crystal & system & method & remark & energy above the polar Pca2_1 film [meV per formula unit] \\
\hline
monoclinic (P21/c) ZrO2 with Ge on 6.25% of the cation sites & clamped to the polar phase's (111) plane at +2% biaxial strain, in its own lowest orientation, one quasi-random Zr30Ge2O64 cell & HSE06 on r²SCAN+rVV10 geometries & not checked against measurements; the polar phase is strongly distorted & 7.1 \\
cerium-doped HfO$_2$, monoclinic P21/c polymorph, 6.25% cation-site doping & epitaxially strained to the (111) plane of the polar phase at -1% biaxial strain, in its own lowest-energy orientation, single Hf$_{30}$Ce$_2$O$_{64}$ SQS & DFT (PBEsol) & not checked against measurements; the monoclinic phase is strongly distorted & 24.2 \\